{"compound": "Ba2Al9", "space_group": "R-3c", "method": "r2SCAN, from the Fermi surface", "mean plasma energy ħω_p [eV]": 3.62}
{"compound": "Ca3Co4Si4", "space_group": "I-43m, cubic", "method": "r2SCAN, from the Fermi surface", "mean plasma energy ħω_p [eV]": 2.25}
{"compound": "MoRe7Al4", "space_group": "Cm, monoclinic", "method": "r2SCAN, from the Fermi surface", "mean plasma energy ħω_p [eV]": 4.37}
{"compound": "Zr2ReAl3", "space_group": "P6_3/mmc, hexagonal", "method": "r2SCAN, from the Fermi surface", "mean plasma energy ħω_p [eV]": 1.84}
{"compound": "UAl3", "space_group": "Pm-3m, cubic", "method": "r2SCAN, from the Fermi surface", "mean plasma energy ħω_p [eV]": 4.83}
{"compound": "ThCo5", "space_group": "P6/mmm, hexagonal", "method": "r2SCAN, from the Fermi surface", "mean plasma energy ħω_p [eV]": 3.30}
{"compound": "Ni7Si", "space_group": "Fm-3m, cubic", "method": "r2SCAN, from the Fermi surface", "mean plasma energy ħω_p [eV]": 4.07}
{"compound": "CoAl5", "space_group": "I4/mcm, tetragonal", "method": "r2SCAN, from the Fermi surface", "mean plasma energy ħω_p [eV]": 2.64}
{"compound": "Ta3Ni2Si", "space_group": "Fd-3m, cubic", "method": "r2SCAN, from the Fermi surface", "mean plasma energy ħω_p [eV]": 1.55}
{"compound": "Ti2TaC2N", "space_group": "P6_3/mmc, hexagonal", "method": "r2SCAN, from the Fermi surface", "mean plasma energy ħω_p [eV]": 2.36}
{"compound": "ordered ZrGe0.125Si0.875", "space_group": "Cm, monoclinic", "method": "r2SCAN, from the Fermi surface", "mean plasma energy ħω_p [eV]": 2.73}
{"compound": "ThNi2", "space_group": "P6/mmm", "method": "r2SCAN, from the Fermi surface", "mean plasma energy ħω_p [eV]": 4.62}
{"compound": "Pt4Si7", "space_group": "R-3m, rhombohedral", "method": "r2SCAN, from the Fermi surface", "mean plasma energy ħω_p [eV]": 4.12}
{"compound": "Ta3NbNi2", "space_group": "Fmm2", "method": "r2SCAN, from the Fermi surface", "mean plasma energy ħω_p [eV]": 3.86}
{"compound": "TiTa3Co8Ga3Si", "space_group": "Pm-3m, cubic", "method": "r2SCAN, from the Fermi surface", "mean plasma energy ħω_p [eV]": 2.90}
{"compound": "HfCoRu2Al2", "space_group": "P-3m1, trigonal", "method": "r2SCAN, from the Fermi surface", "mean plasma energy ħω_p [eV]": 3.94}
{"compound": "ScPtAl", "space_group": "P6_3/mmc, hexagonal", "method": "r2SCAN, from the Fermi surface", "mean plasma energy ħω_p [eV]": 5.14}
{"compound": "Ni3Si", "space_group": "P63/mmc", "method": "r2SCAN, from the Fermi surface", "mean plasma energy ħω_p [eV]": 4.35}
{"compound": "Ta2FeOsAl2", "space_group": "Cmcm, orthorhombic", "method": "r2SCAN, from the Fermi surface", "mean plasma energy ħω_p [eV]": 2.41}
{"compound": "ThNiCu2", "space_group": "R-3m, rhombohedral", "method": "r2SCAN, from the Fermi surface", "mean plasma energy ħω_p [eV]": 2.90}
{"compound": "ReRh", "space_group": "Pbcm, orthorhombic", "method": "r2SCAN, from the Fermi surface", "mean plasma energy ħω_p [eV]": 4.78}
{"compound": "WRu2Ir", "space_group": "Ama2", "method": "r2SCAN, from the Fermi surface", "mean plasma energy ħω_p [eV]": 4.67}
{"compound": "MoBe2", "space_group": "Fd-3m, cubic", "method": "r2SCAN, from the Fermi surface", "mean plasma energy ħω_p [eV]": 3.35}
{"compound": "ZrTiNi6", "space_group": "P63/mmc", "method": "r2SCAN, from the Fermi surface", "mean plasma energy ħω_p [eV]": 2.44}